{"compound": "Zr4SiC3", "space_group": "P63/mmc, #194", "method": "r²SCAN", "V/N [Å³ per atom]": 14.7}